ZrN (space group Fm-3m), vanadium substituting for Zr, element-rich limits at μ<sub>i</sub> = μ<sub>i</sub>(pure element) or where a vacancy formation energy reaches zero, other compounds neglected by optB86b-vdW on r²SCAN geometries (remark: not checked against measurements) => solution energy (Zr-rich, V from bulk V) 1.74 eV, solution energy (N-rich, V from bulk V) -1.08 eV
orthorhombic Hf<sub>0.5</sub>Zr<sub>0.5</sub>O<sub>2</sub>(100) slab supported on non-crystalline Al<sub>2</sub>O<sub>3</sub>, Al atom (bonded to 5 O at 1.80 to 1.90 Å; 2.3 Å from the defect's centre; 0.8 Å into the amorphous Al2O3 from the interface) at an O vacancy (charge 0; at the interface) in a stack by HSE06 ΔSCF (remark: atoms' shifts narrowly missed their lab check; one small model of the interface; the alloy is an ordered stand-in; the frozen core made Al's shifts 12% off in test molecules) => core-level Al 2p binding-energy shift (relative to the mean line inside the amorphous Al2O3 without the defect) -0.66 eV
wurtzite AlN co-doped with Sr (8.33% of cation sites) and Hf (8.33% of cation sites), zero pressure, single Al<sub>40</sub>Sr<sub>4</sub>Hf<sub>4</sub>N<sub>48</sub> SQS realization, lowest switching path found with all atoms free to move independently, 48 f.u. by DFT-LDA (remark: not checked against measurements) => switching barrier 78.4 meV per formula unit
cluster of 3 W atoms on adsorbate-free Ge(100) in the p(2×2) buckled-dimer reconstruction, best structure found, including reacted configurations by rev-vdW-DF2 (remark: the same calculation in r2SCAN+rVV10 missed its lab check; may include a change of the surface itself; an atom lies within the surface; it reacts with the surface, and a lower structure may well be missing) => binding energy per atom against isolated adatoms (positive if bound) 0.07 eV
the aqueous reaction H2O2 + SiF(OH)2(NHSiH3) → SiH3(NH2) + SiF(OH)2(OOH), undissociated molecules at 1 mol/L in pure water, no explicit solvent by LC-ωPBE-D3(BJ)/SMD//B3LYP-D4 (remark: checked against only a few measurements) => Gibbs energy of reaction at 25 °C 0.9 kJ/mol
sphalerite ZnTe, H–H defect pair (H<sub>i</sub>–H<sub>i</sub>), charge 0, nearly D2d symmetry, local vibrational mode: the 4th highest of 4, a hindered rotation of H2, far from harmonic, degenerate, in a phonon gap by r2SCAN meta-GGA (remark: its lab check passed, but had no case like this) => harmonic wavenumber 154 cm-1
vertically stacked bilayer of ZrSSe over SnS<sub>2</sub> (ZrSSe ordered S-Zr-Se from below) in AbC BcA stacking, stacking order: bottom → top, anions: uppercase, in-plane lattices: strained to match by rev-vdW-DF2 (remark: not checked against measurements; sensitive to the choice of valence shells) => energy relative to AbC AbC stacking 20.70 meV per unit cell, interlayer spacing between the facing atomic planes 3.029 Å
product complex of the gas-phase ligand exchange Ru(CH2CHCH2)2(cod) + SiH2Cl2 → Ru(CH2CHCH2)(cod)Cl + SiH2ClCH2CHCH2, singlet; cod: 1,5-cyclooctadiene by ωB97X-D3(BJ) => Ru-C distance (bond that the reaction breaks) 2.35 Å, Ru-C Mayer bond order (bond that the reaction breaks) 0.89, Si-Cl distance (bond that the reaction breaks) 4.76 Å, Si-Cl Mayer bond order (bond that the reaction breaks) 0.00, Ru-Cl distance (bond that the reaction forms) 2.43 Å, Ru-Cl Mayer bond order (bond that the reaction forms) 0.82
the reaction AlHI2* → AlI2* + H* on Al/Cu-terminated η2-CuAl(001) (axes b < c < a) by harmonic transition-state theory on optB88-vdW//rev-vdW-DF2 (remark: the same calculation in rev-vdW-DF2 missed its lab check on barriers) => log10 of the forward rate constant in s⁻¹ (200 °C) 6.6, log10 of the forward rate constant in s⁻¹ (300 °C) 7.9, log10 of the forward rate constant in s⁻¹ (400 °C) 8.7, log10 of the backward rate constant in s⁻¹ (300 °C, per site at unit coverages) 8.4, log10 of the reaction probability per collision from the gas (300 °C) 0.0
a-GaZnO (Ga:Zn = 1:2), Ga atom (bonded to 4 O; 3.55 Å from the defect) at an O vacancy holding two H (charge +2; as one H on metal and a hydroxyl; the missing O was bonded to 1 Ga and 3 Zn; nearest metals Zn at 1.7 Å, Zn at 2.0 Å, Zn at 2.9 Å, Ga at 3.0 Å and Zn at 3.1 Å) by r2SCAN meta-GGA (remark: not checked against measurements; a learned potential made the glass; includes a lasting rearrangement of the glass; without the cell's charged background, about 0.2 eV higher per unit of positive charge; with the core hole its sign may differ) => initial-state Ga 1s binding-energy shift (relative to its element's mean in the defect-free film) 0.09 eV, initial-state Ga 1s binding-energy shift (relative to the same atom without the defect) 0.02 eV
thermal ALD of NiAl on Al-terminated NiAl(100) using NiCl2, AlCl3 and H2 in sequence, doses: 10 Pa for 2 s then 100 Pa for 10 s then 100 Pa for 10 s, with 5 s purges by a mean-field microkinetic model on optB88-vdW//rev-vdW-DF2 (worse than guessing on published processes) (remark: this model missed its lab check; growth may be false or begin too cold, as the functionals may put it too far downhill; growth from the precursor alone may be false; unlimited, CVD-like growth from an endless supply of gas, off the film's composition) => net Al growth per cycle (400 °C) 1.2 atoms/nm², net Ni growth per cycle (400 °C) 6.4 atoms/nm²
a-InGaO (In:Ga = 3:1), O atom (bonded to 3 In and 1 Ga; 3.01 Å from the defect) at an O vacancy holding one H (charge +1; as H on metal; the missing O was bonded to 4 In; nearest metals In at 2.2 Å, In at 2.3 Å, In at 2.3 Å, In at 2.4 Å and In at 3.6 Å) by r2SCAN meta-GGA (remark: not checked against measurements; a learned potential made the glass; without the cell's charged background, about 0.2 eV higher per unit of positive charge; with the core hole its sign may differ) => initial-state O 1s binding-energy shift (relative to its element's mean in the defect-free film) -0.03 eV, initial-state O 1s binding-energy shift (relative to the same atom without the defect) -0.47 eV
reaction chd* → cyclo[CH2CHCHCHCHCH]* + H* on Ru(0001) precovered with 0.6 cymene per nm², 1.59 nm² cell, chd: 1,3-cyclohexadiene, cymene: p-cymene by harmonic transition-state theory on rev-vdW-DF2 (remark: this method missed its lab check on clean surfaces' barriers; any barrier to entering the layer is left out; may be too fast, as any rise to the separated fragments isn't counted) => log10 of the reaction probability per collision from the gas (300 °C, if the layer doesn't block it) 0.0
3C-SiC (space group F-43m), Au on Si's site, 3C polytype, charge +1, spin 1, about C1 symmetry, nucleus: C with 3 Si at 1.86 to 1.87 Å and 1 Au at 2.12 Å, with the most spin by DD-PBE0 on HSE06 geometries (remark: the ground state is unsure) => isotropic ¹³C hyperfine coupling a 16.3 MHz, axial ¹³C hyperfine coupling b (A∥ = a + 2b) 16.5 MHz, net spin on the atom (in its Voronoi cell) 0.372 electrons
(001) surface of SnF<sub>4</sub>, reaction Sn* + 4 F* + 2 H(Me2amd)(g) → Sn vacancy + SnF2(Me2amd)2(g) + 2 HF(g) (Me2amd = N,N'-dimethylacetamidinate) at a top Sn atom (originally bonded to 6 F), 1.65 nm² surface cell by rev-vdW-DF2//r²SCAN+rVV10 (remark: r2SCAN+rVV10 missed its lab check on which materials etch) => overall reaction energy per atom removed 2.58 eV
WC (space group P-6m2), structure type WC, shear plane (11-22), shear direction [-1-123], other σ<sub>ij</sub> = 0 by r2SCAN meta-GGA => strain normal to the plane (at 1.4% shear strain) -0.1 %, strain normal to the plane (at 3.5% shear strain) -0.2 %, strain normal to the plane (at 7% shear strain) -0.2 %, strain normal to the plane (at 10.5% shear strain) -0.1 %, strain normal to the plane (at 14% shear strain) 0.3 %, strain normal to the plane (at 17.5% shear strain) 1.0 %
delafossite CoPtO<sub>2</sub> by RPBE (remark: not checked against measurements) => electron-phonon coupling constant λ 0.0667, transport electron-phonon coupling constant λ_tr (along a) 0.0742, transport electron-phonon coupling constant λ_tr (along c) 0.0619, logarithmic average phonon energy ω_log 14.8 meV
β-phase ZrF<sub>4</sub>(-111), reaction Zr(OCH3)4* → Zr vacancy + Zr(OCH3)4(g) at a top Zr atom (originally bonded to 6 F), 1.80 nm² surface cell by r²SCAN+rVV10 (remark: not checked against measurements; a state may be metastable) => desorption energy of the etch product 3.45 eV
dimerized Si<sub>0.5</sub>Ge<sub>0.5</sub>(100)-(2×1) with all dimer atoms singly capped by hydrogen, etch step (*Ge)(*Si)(*SiH)GeF + HF(g) + H2O(g) → (*Si)(*SiH)GeF2 + *GeH + H2O(g) (HF breaking the Ge-Ge back bond, with H2O as the proton's relay), at the reacting Ge, whose initial neighbours F, Si, Si and Ge sit at 1.77, 2.40, 2.47 and 2.44 Å, with cleavage of the 2.44 Å bond, lateral cell area 1.22 nm² by transition-state theory on r²SCAN+rVV10 (remark: this method missed its lab check on barriers; one random arrangement of the alloy) => log10 of the rate constant of crossing the barrier in s⁻¹ (from the adsorbed state, 25 °C) -14.0, log10 of the rate constant of crossing the barrier in s⁻¹ (from the adsorbed state, 250 °C) -3.1, log10 of the rate constant of crossing the barrier in s⁻¹ (from the adsorbed state, 600 °C) 2.7
Ca+Zr co-substituted rocksalt Al<sub>0.75</sub>Sc<sub>0.25</sub>N (cation-site fractions: 8.33% Ca, 8.33% Zr), zero external stress, random alloy modelled by one Al<sub>28</sub>Sc<sub>12</sub>Zr<sub>4</sub>Ca<sub>4</sub>N<sub>48</sub> SQS by DFT-LDA (remark: not checked against measurements) => lattice constant a 4.263 Å
glassy InGaZnO<sub>4</sub>, one Kr atom by r²SCAN on r²SCAN+rVV10 geometries (remark: not checked against measurements; a learned potential made the glass; in some cells a lower path may be missing, or the gas only turns or shifts at the saddle, or one of the path's saddles is unconfirmed, so the barrier may be too low, or the energy may include a settling of the glass) => barrier to diffusion (highest point of the easiest path through the glass, relative to the lowest site, median over 5 cells) 2.84 eV
sphalerite (ZnS), interstitial Co atom by r2SCAN meta-GGA => distance from the Co atom to its nearest neighbour, S (charge +2) 2.30 Å, distance from the Co atom to its nearest neighbour, S (charge 0) 2.19 Å
In-Ga-Zn oxide (amorphous, 4:2:3 metal atomic ratio), O atom (bonded to 1 In and 3 Zn; 3.71 Å from the defect) at an O vacancy holding one H (charge -1; as H on metal; the missing O was bonded to 1 In, 1 Ga and 1 Zn; nearest metals Ga at 1.8 Å, Zn at 2.5 Å, In at 2.6 Å, Zn at 3.0 Å and In at 3.5 Å) by HSE06 on r²SCAN geometries (remark: such values missed their lab check; a learned potential made the glass; it may ionize in a larger cell; metals trap two of the electrons, and in HSE06 such forms are almost never as stable as charge +1) => quadrupole coupling C_Q of ¹⁷O -1.83 MHz
Si- and Ce-codoped o-HfO<sub>2</sub> (Pca2₁), Si at 3.12% and Ce at 3.12% of the cation sublattice, no applied stress, Hf<sub>30</sub>SiCeO<sub>64</sub> quasirandom supercell (one configuration), homogeneous reversal via polar-spacer layer interchange by r²SCAN+rVV10 (remark: not checked against measurements; another path to the same state is lower) => switching barrier 63.3 meV per formula unit
IrAl (space group Pm-3m), Mg migration by the vacancy mechanism, on Al's site, paired with a vacancy of Al by r2SCAN meta-GGA (remark: not checked against measurements; the ideal crystal is unstable in this method; activation energies built on it missed their lab check) => migration barrier (in all three dimensions) 2.77 eV, top of the highest hop in which the guest moves (above the lowest guest-vacancy pair) 2.77 eV
a-InGaO (In:Ga = 1:5), Ga atom (bonded to 4 O at 1.78 to 1.88 Å), quenched sample no. 6, free of defects by HSE06 on r²SCAN geometries (remark: such values missed their lab check; a learned potential made the glass) => quadrupole coupling C_Q of ⁷¹Ga -16.8 MHz
a-GaZnO (Ga:Zn = 5:1), O atom (bonded to 3 Ga and 1 Zn; 3.73 Å from the defect) at an O vacancy holding one H (charge +1; as H on metal; the missing O was bonded to 3 Ga; nearest metals Ga at 1.7 Å, Ga at 2.3 Å, Ga at 2.5 Å, Ga at 2.9 Å and Ga at 3.3 Å) by LAK on r²SCAN geometries (remark: such values missed their lab check; a learned potential made the glass) => quadrupole coupling C_Q of ¹⁷O 3.02 MHz
nitrided SiO2 on Si(001), added O atom (bonded to 1 H at 0.96 Å and 1 Si at 1.64 Å with an angle of 125°; 0.2 Å into the amorphous SiO2 from the interface) at a Si dangling bond (backed by three Si) with added OH (charge 0; 0.1 Å into the Si from the interface) in a stack by HSE06 hybrid DFT (remark: one small model of the interface) => intrinsic-atomic-orbital (IAO) charge of O (ground state) -0.83 e
antipolar orthorhombic (Pbca) Hf0.5Zr0.5O2 with Sr on 3.12% of the cation sites and compensating vacancies on 1.56% of the O sites, clamped to the polar phase's (111) plane at 0% biaxial strain, in its own lowest orientation, one quasi-random Zr16Hf15SrO63 cell by HSE06 on r²SCAN+rVV10 geometries (remark: not checked against measurements) => highest filled level relative to the polar Pca21 film's (aligned at the anions) -0.10 eV, lowest empty level relative to the polar Pca21 film's (aligned at the anions) 0.32 eV
wurtzite AlN, Mo substituting for Al, charge 0, spin 1/2, about Cs symmetry, nucleus: Al with 4 N at 1.87 to 1.89 Å, 3.19 Å from the atom with the most spin, mean of 2 alike by DD-PBE0 on HSE06 geometries (remark: the ground state is unsure) => quadrupole coupling eQVzz/h of ²⁷Al -1.89 MHz, net spin on the atom (in its Voronoi cell) 0.004 electrons
β-Ga2O3 (space group C2/m), Au on Ga's site, octahedral Ga site, neutral, 1e20 defects/cm³ by HSE06 (partly with r²SCAN force constants) + T-matrix and Boltzmann transport (remark: the same calculation in r2SCAN missed its lab check) => mean phonon-defect scattering rate from the force-constant change alone (1.5 THz) 0.97 ns⁻¹, mean phonon-defect scattering rate from the force-constant change alone (2 THz) 4.0 ns⁻¹, mean phonon-defect scattering rate from the force-constant change alone (3 THz) 20 ns⁻¹, mean phonon-defect scattering rate from the force-constant change alone (4 THz) 56 ns⁻¹, mean phonon-defect scattering rate from the force-constant change alone (6 THz) 63 ns⁻¹
clean Mo(110), band of the torsion of CH3 bonded to three Mo (one mode per cell) at the reacting site after the step OMe* → O* + CH3* (earlier: OMe is adsorbed alone), cell area 1.1 nm² by DFT (PBEsol) (remark: not checked against measurements; the product may have lower forms) => infrared intensity (per cell, field normal to the surface) 0.0 km/mol